DFT results

Within DFT (r2SCAN), a Zn atom (bonded to 4 O; 3.83 Å from the defect) at an O vacancy holding two H (charge 0; as two H on metals; the missing O was bonded to 4 Zn; nearest metals Zn at 1.9 Å, Zn at 2.0 Å, Zn at 2.1 Å, Zn at 2.1 Å and Zn at 3.7 Å) in non-crystalline In–Ga–Zn oxide with [In]:[Ga]:[Zn] = 1:1:4 (remark: such values missed their lab check; a learned potential made the glass; includes a lasting rearrangement of the glass) is found to have a ⁶⁷Zn quadrupole coupling C_Q (eQV_zz/h) of 21.3 MHz and an electric-field-gradient (EFG) asymmetry η of 0.70.

Within RPBE, an isolated Ni adatom at the A-type step (square microfacet) of Co(0001) is found to have a step attachment energy at the ascending step edge, relative to the terrace (negative if bound to the step) of -0.742 eV.

Within transition-state theory on HSE06-D3(BJ)//r2SCAN+rVV10, the etch step (*O)3SiCl + Cl2(g) → (*O)2SiCl2 + *OCl (Cl2 breaking the Si-O back bond) on α-cristobalite SiO2(101) surface with 4.9 single silanols/nm² (supercell cross-section 1.63 nm²) (remark: r2SCAN+rVV10 missed its lab check on barriers; a lower path may exist) is found to have a log base 10 of the number of barrier crossings per second per open site from the gas at 25 °C and 1 Torr of -46.0, a log base 10 of the number of barrier crossings per second per open site from the gas at 250 °C and 1 Torr of -25.6, a log base 10 of the number of barrier crossings per second per open site from the gas at 600 °C and 1 Torr of -14.5, a decadic logarithm of the barrier-crossing rate constant in s⁻¹ from the adsorbed state at 25 °C of -41.7, a decadic logarithm of the barrier-crossing rate constant in s⁻¹ from the adsorbed state at 250 °C of -18.9 and a decadic logarithm of the barrier-crossing rate constant in s⁻¹ from the adsorbed state at 600 °C of -6.8.

Within PBEsol on HSE06 geometries, interstitial Ta in beta-Si3N4 (P63/m) (charge -2, spin 1/2, about C1 symmetry, nucleus: Si with 4 N at 1.80 to 1.95 Å and 1 Ta at 2.46 Å, 2.46 Å from the atom with the most spin) (remark: a lower, rearranged state exists; the isotropic part lacks core polarization) is found to have an isotropic hyperfine interaction with the ²⁹Si nucleus of 23.5 MHz and an anisotropic ²⁹Si hyperfine constant b (A∥ = a + 2b) of 0.90 MHz.

Within rev-vdW-DF2, adsorbed TiCl2 on Al-terminated Al3Ti(110) is found to have a net atoms-in-molecules (AIM) charge of the adsorbate of -0.47 e, a work function change upon adsorption at one adsorbate per 1.4 nm² of 0.12 eV and an ω_max of the adsorbate (harmonic) of 369 cm-1.

Slip by 1/2[1-10] on (110) in CdTe (F-43m) was studied in DFT (r2SCAN), where its slip vector magnitude equals 4.637 angstrom.

Within LAK, Ti6O (No. 163) (DFT-r2SCAN optimised crystal structure) is found to have an average carrier speed at the Fermi level of 2.50 ×10⁵ m/s.

Pd on Si's site in 3C-SiC (F-43m) (charge +2, no free-carrier scattering, 1e20 defects/cm³) was studied in PBEsol (partly with r2SCAN force constants) + T-matrix and Boltzmann transport (remark: the same calculation in r2SCAN missed its lab check on dopants that give free carriers; the defect's scattering is probably a little low; may not be converged in the phonon mesh; from a small supercell, whose images affect the defect strongly), where its phonon thermal conductivity at 200 K equals 250 W/m·K, its phonon thermal conductivity at 400 K equals 150 W/m·K and its phonon thermal conductivity at 600 K equals 109 W/m·K.

Within rev-vdW-DF2//PBE0-D3(BJ), the gas-phase reaction CH2CHNH2 → C2H2 + NH3 (remark: not checked against measurements) is found to have a ΔrH(298 K) of 152.3 kJ/mol.

Within CCSD(T)//PBE0-D3(BJ), the gas-phase reaction AsMe2(iPr) → AsMe2 + iPr is found to have a bond-breaking enthalpy at 298 K of 257.5 kJ/mol.

Within CCSD(T)//ωB97X-D3(BJ), the gas-phase dissociation SnCl(OMe) → Sn(OMe) + Cl (remark: not checked against measurements) is found to have a bond dissociation energy at 0 K of 4.16 eV.

F incorporated on the O sublattice (FO) in monoclinic ZrO2 (No. 14) (charge 0, spin 1/2, on the O site with 3 Zr at a mean 2.09 Å, about C1 symmetry, nucleus: Zr with 7 O at 2.03 to 2.29 Å, 3.95 Å from the atom with the most spin) was studied in hybrid DFT (HSE06) (remark: hardly checked against measurements for such a metal; the orbital term is left out, and may be large; the isotropic part lacks core polarization), where its ⁹¹Zr dipolar hyperfine term T (A∥ = a_iso + 2T) equals 0.82 MHz.